PtNiAl3 in P3m1 / PET-OMat-S (machine-learned potential) / atomic volume 15.1 A^3/atom